Computed values

| Compound | Symmetry | System | measured | Theory | Remark | Formation energy [eV per atom] |
|---|---|---|---|---|---|---|
| SrTiNiAs2 | I-4m2, tetragonal | - | - | MACE-MPA-0 (machine-learned potential) | - | -0.88 |
| Ag3BiSe4 | Pc | - | - | LDA | doubtful: it includes the strain energy of another functional's geometry | 0.14 |
| Hg2Cd3Se5 | R3m | - | - | PBEsol | - | -0.41 |
| Mg2HfZrIr2Ga2 | P-4m2 | - | - | GAM | - | -0.43 |
| TaW2SiGe | Pmc21, orthorhombic | - | - | PET-MAD-S 1.6 (machine-learned potential) | - | 0.02 |
| CsNaLiSb | P21/m, monoclinic | - | - | LDA | doubtful: it includes the strain energy of another functional's geometry | -0.48 |
| indium bismuthide | P-6m2, hexagonal | - | - | RPA@r²SCAN | - | 0.08 |
| In5N2Sb3 | Cm | - | - | r2SCAN | - | 0.06 |
| HfSeBr2 | R3m | - | - | vdW-DF2 | - | -1.02 |
| InGa3Al2As2Sb4 | P1, triclinic | P1 ordering, 43% unlike pairs | - | HSE06 | - | -0.31 |
| Ag8InSn2 | C2/m, monoclinic | - | - | TM | - | -0.06 |
| Os4Pd5 | I4/mmm, tetragonal | - | - | HSE06 | - | 0.24 |
| Au2InBi2 | P21/m, monoclinic | - | - | PET-OMat-S (machine-learned potential) | - | -0.06 |
| Au2AlBSe4 | I-4, tetragonal | - | - | SevenNet-l3i5 (machine-learned potential) | - | -0.19 |
| CuS2F | C2221, orthorhombic | - | - | PBEsol | - | -0.64 |
| In5BiS9 | Cm, monoclinic | - | - | MS-PBEl | doubtful: it includes the strain energy of another functional's geometry | -0.44 |
| Sn3GeSi2 | C222, orthorhombic | - | - | SCAN | - | 0.15 |
| Sc3Ni2Hg | P4/mmm, tetragonal | - | - | HSE06 | - | -0.51 |
| Pt5Cu | P-62m, hexagonal | - | - | MACE-MPA-0 (machine-learned potential) | - | 0.00 |
| VMoPt14 | Imm2, orthorhombic | - | - | SOGGA | doubtful: it includes the strain energy of another functional's geometry | -0.13 |
| GdRu2GeC | Cmcm, orthorhombic | - | - | PBEsol | - | -0.50 |
| LaScNb2Si2 | Ima2 | - | - | HSE06 | - | -0.65 |
| Ni8N | Fm-3m | spins ferromagnetic | - | r2SCAN | doubtful: it includes the strain energy of another functional's geometry | 0.06 |
| CsRb2TcO4 | I-4, tetragonal | - | - | HSE06 | doubtful: two programs disagree under PBEsol | -1.56 |
| Ag12AuSb3 | Fmm2, orthorhombic | - | - | HSE06 | - | -0.03 |
| NbV2Sn | Ama2 | - | - | PET-MAD-S 1.6 (machine-learned potential) | - | -0.11 |
| MnIrO4 | P21, monoclinic | - | - | vdW-DF-cx | doubtful: it includes the strain energy of another functional's geometry | -1.22 |
| V6WFe | Amm2, orthorhombic | - | - | PET-OMat-S (machine-learned potential) | - | -0.08 |
| Al2Ti2O7 | Fd-3m | - | - | LDA | doubtful: it includes the strain energy of another functional's geometry | -2.97 |
| CsKMoBr6 | F-43m, cubic | - | - | PET-OMat-S (machine-learned potential) | - | -1.28 |
| titanium monoselenide | P-6m2, hexagonal | - | TiSe (phase not stated): formation enthalpy = -222 kJ/mol (298.15 K, provisional value, uncertainty 42 kJ/mol, phase homogeneity range uncertain, calorimetry) | MS1 | - | -1.16 |
| Hf2S2SeTe | Cm | - | - | r²SCAN+D3(BJ) | - | -1.58 |